Simulation summary

Crystal	System	Method	Remark	Result
isolated hafnium adatom on an unsupported 2H-MoSe2 monolayer	-	HSE06	-	stable charge state at midgap Fermi level 1 e; most positive thermodynamically stable charge 1 e; lower end of the range of stable charges -1 e
bare Cu(111)	reaction AlHMe2 → AlMe2* + H* (AlHMe2 = hydridodimethylaluminium), 0.88 nm² cell	optB88-vdW//r2SCAN+rVV10	not checked against measurements	energy of the adsorbed products relative to the separated reactants -1.44 eV
the gas-phase dissociative electron attachment e⁻ + CH2FCN → CH2F + CN⁻	parent molecule: fluoroacetonitrile	PBE0-D3(BJ)//ωB97X-D3(BJ)	not checked against measurements	thermochemical threshold at 0 K 1.16 eV
gaseous Ga2(OtBu)6 in the saturated vapor over solid Ga2(OtBu)6	molecular crystal, space group P-1, 1 formula unit per primitive cell, hypothetical packing copied from the In analogue, an ordered model of a disordered crystal	r2SCAN-D4//rev-vdW-DF2	the same calculation in rev-vdW-DF2 missed its lab check on differences between like compounds; melting and decomposition are ignored; this method overstates metal-organics' vapor pressures, on average over tenfold	vapour-phase mole fraction at the temperature where the vapour pressure reaches 1 Torr 1
HfCp(NMe2)3 adsorbed on Si(111), with one CH3 on each top Si atom	associative (non-dissociative) adsorption at 0.87 nm⁻²	rev-vdW-DF2//r2SCAN+rVV10	not checked against measurements	electronic adsorption energy ΔE_ads, exothermic negative -0.51 eV
polar o-phase (Pca21) HfO2 (011) film with 8 layers of metal ions and vacuum on both sides	peroxide-type oxygen adsorption on both sides, 3 O per side per 37 Å² cell, polar c-axis	r2SCAN+rVV10	not checked against measurements	average Bader charge on the cations of cation plane 1, counting from the surface with positive polarization charge 2.60 e; average Bader charge on the cations of cation plane 2, counting from the surface with positive polarization charge 2.65 e; average Bader charge on the cations of cation plane 3, counting from the surface with positive polarization charge 2.65 e; average Bader charge on the cations of cation plane 4, counting from the surface with positive polarization charge 2.66 e; average Bader charge on the cations of cation plane 5, counting from the surface with positive polarization charge 2.66 e; average Bader charge on the cations of cation plane 6, counting from the surface with positive polarization charge 2.66 e
AlN (0001) face with adsorbed fluorine (F/top-layer Al atomic ratio = 0.75)	Cl atom (in AlCl2; bonded to Al) of reacted AlCl3 (split into AlCl2 (on Al and F) and Cl (on Al)), adsorption density 1.00 nm⁻²	r2SCAN+rVV10	the slab has an unscreened polarization field; other products may be lower	d_Cl-Al 2.04 angstrom; height above the topmost non-hydrogen atom of the adsorbate-free surface 3.0 angstrom
α-cristobalite SiO2(101) with 4.9 single silanols per nm²	band of the Mo-O stretch of O bonded to Mo and Si (mixed with the Si-O stretch of O bonded to Mo and Si; one mode per cell) at the reacting site after the step O-MoCl4* + NH3 → O-MoCl3(NH2)* + HCl (earlier: MoCl5 binds at O-H and loses Cl as HCl), 1.6 nm² cell	rev-vdW-DF2	not checked against measurements; the product may have lower forms	infrared band strength per cell for out-of-plane polarisation 340 km/mol